DFT (r2SCAN) gives a V_O–H complex near the o-Hf0.5Zr0.5O2(100)/a-SiO2 interface (within non-crystalline SiO2, 0.6 Å from interface no. 1) (remark: one site in one model; shallow levels aren't counted; the passivant doesn't stay bonded at the defect; includes a wider rearrangement of the stack) a favored charge state at EF = EV of orthorhombic Hf0.5Zr0.5O2 of 3 e and a favored charge state at EF = EC of orthorhombic Hf0.5Zr0.5O2 of -1 e.